Simulation summary

Na₁₀CuAgAs₄ (No. 10)
functional: PBEsol+D3
cell volume per atom: 21.9 Å3/atom